| compound | symmetry | case | functional | remark | result |
|---|---|---|---|---|---|
| Hg2Na3 | P42/mnm, #136 | r2SCAN lattice parameters and atomic positions | HSE06 + Boltzmann transport with a constant relaxation time | the same calculation in r2SCAN missed its lab check on Hall coefficients for a constant mean free path; so anisotropic that a polycrystal's value can lie far from the mean | initial slope dρ_H/dB of the ordinary Hall resistivity for B ∥ a at 295 K (negative if electron-like) 0.485 ×10⁻¹⁰ m³/C; ordinary Hall coefficient R0 in the low-field limit (T = 295 K, H ∥ c, negative for electrons) -12.9 ×10⁻¹⁰ m³/C; direction-averaged ordinary low-field Hall coefficient RH at 295 K (negative for electrons) -3.98 ×10⁻¹⁰ m³/C |
| molybdenite (molybdenum disulfide) | P63/mmc, #194 | substitutional Li on the Mo site (LiMo) | DD-RSH-CAM | a lower state may be missing | ε(2−/−) − Ev 0.88 eV; Ec − ε(2−/−) 0.58 eV |
| α-cristobalite SiO2(101) surface with 4.9 single silanol groups per nm² | - | Ta atom (in C2H5Cl3Ta; bonded to C and 3 Cl, and to 2 O of the surface) of the adsorbed product of the step O-TaCl4* + BEt3 → O-TaEtCl3* + BEt2Cl (earlier: TaCl5 binds at O-H and loses Cl as HCl), 0.61 nm⁻² coverage | r2SCAN+rVV10 | the product may have lower forms | Ta-C bond distance 2.12 Å; min. Ta-Cl bond distance 2.34 Å; maximum Ta–Cl bond length 2.36 Å; length of the shortest bond from tantalum to surface oxygen 1.88 Å; distance from Ta to the farthest surface O atom bonded to it 2.58 Å; height h above the top non-H atom of the adsorbate-free slab 1.4 Å |
| zinc-blende indium arsenide | F-43m, #216 | substitutional Na on the In site (NaIn) | HSE | this charge state isn't settled | Na–As nearest-neighbour bond length for charge 0 2.79 Å; off-center distance of the Na dopant, charge state 0 0.65 Å; Na–As nearest-neighbour bond length for charge -1 2.69 Å; off-center distance of the Na dopant, charge state -1 0.54 Å |
| gas-phase reaction HfCpCl3 + cyclo[OSiH2OSiH2OSiH2OSiH2] → Hf(OSiH2OSiH2OSiH2OSiH2Cl)CpCl2 | - | second reactant: a molecular model of a siloxane ring of four Si; surface modeled: silica | r2SCAN-D4//ωB97X-D3(BJ) | not checked against measurements; part of the path wasn't followed, so the barrier may be higher | relative enthalpy ΔH of the singlet TS at 298 K (separated reactants as zero) 60.5 kJ/mol |
| non-crystalline In–Ga–Zn oxide with [In]:[Ga]:[Zn] = 2:1:2 | - | O atom (bonded to 2 In, 1 Ga and 1 Zn; 3.96 Å from the defect) at interstitial H (charge +1; as a hydroxyl; nearest metals Ga at 2.3 Å, Zn at 2.4 Å, Ga at 2.5 Å, Ga at 2.9 Å and In at 3.3 Å) | HSE06 on r2SCAN geometries | such values missed their lab check; a learned potential made the glass; includes a lasting rearrangement of the glass | C_Q(¹⁷O) -1.42 MHz |
| Si3H8(ads) → SiH3SiH2(ads) + SiH3(ads) on NiSi(010) (Ni–Si termination, axis order b < a < c) | - | - | harmonic transition-state theory on RPBE//rev-vdW-DF2 | - | log10 of the reactive uptake coefficient per gas-surface collision at T = 300 °C -9.5 |
| adlayer of acac on Si-terminated NiSi2(111) | - | 1.15 nm² cell, acac: acetylacetonate | rev-vdW-DF2 | - | work function Φ at 3.5 nm⁻² 3.64 eV; mean Bader charge per adsorbate at 3.5 per nm² -0.93 e; work function Φ at 4.3 nm⁻² 3.24 eV; mean Bader charge per adsorbate at 4.3 per nm² -0.93 e; work function Φ at 5.2 nm⁻² 4.40 eV; mean Bader charge per adsorbate at 5.2 per nm² -0.87 e |
| amorphous In-Ga-Zn oxide (In:Ga:Zn = 1:3:6) | - | Zn atom (bonded to 4 O; 3.61 Å from the defect) at an O vacancy holding one H (charge -1; as H on metal; the missing O was bonded to 1 In and 2 Zn; nearest metals Zn at 1.8 Å, In at 2.1 Å, Zn at 2.8 Å, Zn at 2.8 Å and Zn at 3.0 Å) | r²SCAN | such values missed their lab check; a learned potential made the glass; it may ionize in a larger cell; metals trap two of the electrons, and in HSE06 such forms are almost never as stable as charge +1 | ⁶⁷Zn quadrupole coupling constant (C_Q) 15.4 MHz; asymmetry parameter η of the electric field gradient tensor 0.52 |
| Si(100)-(2×1) with two H per dimer, one on each dimer atom | - | reaction Si-H* + B2H6 → Si-B2H5* + H2, surface cell area 1.18 nm² | r2SCAN+rVV10 | not checked against measurements; other bonds change too | energy of the separated products relative to the separated reactants -0.04 eV |
| non-crystalline In–Ga–Zn oxide with [In]:[Ga]:[Zn] = 10:1:1 | - | O atom (bonded to 4 In; 2.79 Å from the defect) at interstitial H (charge -1; as H on metal; nearest metals In at 1.8 Å, In at 2.1 Å, In at 2.9 Å, In at 2.9 Å and In at 3.2 Å) | r²SCAN | such values missed their lab check; a learned potential made the glass; usually not the lowest form at this charge | C_Q(¹⁷O) -2.03 MHz; asymmetry parameter η of the electric field gradient tensor 0.12 |
| pristine (110) facet of Mo | - | ordered monolayer of the amine C4H11N (R-NH2 → RNH2*, R = butyl), 1-molecule cell, 4.77 molecules/nm² | optB88-vdW on rev-vdW-DF2 geometries | not checked against measurements; noisy by about 0.05 eV | work function of the bare surface 4.84 eV |
| perovskite (SrTiO3)_4 containing 1 substitutional Ba at Sr positions | - | Pm phase, (001) thin film with 0% in-plane biaxial strain | r2SCAN+rVV10 | not checked against measurements; for one orientation of the dopants | maximum atomic displacement of O relative to its ideal position 0.05 Å |
| Cl/Si0.5Ge0.5(100)-(2×1) at a coverage of one Cl on each dimer atom | - | etch step (*Ge)2(*GeCl)SiCl + HCl(g) → (*Ge)2SiCl2 + *GeHCl (HCl breaking the Si-Ge dimer bond), Si site with initial bond lengths Si-Cl 2.04 Å and Si-Ge 2.38, 2.39, 2.46 Å, breaking the 2.46 Å bond, 1.22 nm² cell | r2SCAN+rVV10 | one random arrangement of the alloy | ΔZPE‡ (relative to the adsorbed state) -0.07 eV; zero-point correction to the barrier measured from the separated reactants -0.04 eV; ZPE correction to the reactant adsorption energy 0.03 eV; zero-point vibrational energy (ZPVE) contribution to the reaction energy from isolated reactants to product 0.06 eV |
| pristine copper (111) surface | - | one impact of a neutral 25 eV H atom, launched straight down at a 0 K slab, toward a spot 0.1 Å from the highest Cu atom, on a line 0.10 Å from a top Cu and 1.36 Å from another Cu 2.1 Å below the top, depths counted down from the highest host atom, negative values lying above it | r2SCAN molecular dynamics | the pseudopotentials make the closest collision's repulsion too high; one trajectory, not a mean; leaves out the loss to the electrons, which may be larger | potential energy change ΔV at 5.3 fs along the trajectory -1.96 eV; potential energy change ΔV at 6.2 fs along the trajectory -0.85 eV; potential energy change ΔV at 46.5 fs along the trajectory 0.95 eV |
| aqueous half-reaction [RuF3(OH)2(H2O)]⁻ + H⁺ + e⁻ ⇌ [RuF3(OH)(H2O)2]⁻ | - | - | ωB97M-V/SMD//B3LYP-D4 with 12 explicit outer waters | the method's mean absolute error on like measurements is 0.19 V | standard reduction potential vs. SHE 0.98 V |